Computed values

At the r²SCAN + Landauer transport level, Cl at the Σ5 (001) twist grain boundary in fcc Cu (substituting for Cu, 1.56 solute atoms per nm²) (remark: this method missed its lab check on pure metals' clean boundaries; may not be converged) shows an excess specific resistance relative to the clean boundary of 0.167 fΩ m², a resistance-area product of 0.325 fΩ m², a R̄ of 26.5 % and a Landauer conductance per unit area of 0.8140 ×10¹⁵ S/m².

At the LAK + Landauer transport level, Cl segregated to the Σ3 (111)[1$\bar{1}$0] symmetric tilt GB in body-centred cubic Mo (substitutional (Mo replaced), solute loading 1.45 atoms per nm²) (remark: the same calculation in r2SCAN missed its lab check on pure metals' clean boundaries; may not be converged) shows an excess specific resistance relative to the clean boundary of 0.108 fΩ m², a resistance-area product of 0.915 fΩ m², a R̄ of 51.5 % and a Landauer conductance per unit area of 0.5629 ×10¹⁵ S/m².

At the r²SCAN + Landauer transport level, C at the (10-12)[1-210] symmetric tilt grain boundary in hcp Ru (interstitial, 1.46 solute atoms per nm²) (remark: this method missed its lab check on pure metals' clean boundaries; may not be converged) shows an excess specific resistance relative to the clean boundary of -0.023 fΩ m², a resistance-area product of 0.521 fΩ m², a R̄ of 47.6 % and a Landauer conductance per unit area of 0.9134 ×10¹⁵ S/m².

At the r²SCAN + Landauer transport level, O at the Σ11 (113)[1-10] symmetric tilt grain boundary in fcc Rh (interstitial, 1.19 solute atoms per nm²) (remark: this method missed its lab check on pure metals' clean boundaries; may not be converged) shows an excess specific resistance relative to the clean boundary of 0.046 fΩ m², a resistance-area product of 0.240 fΩ m², a R̄ of 36.2 % and a Landauer conductance per unit area of 1.508 ×10¹⁵ S/m².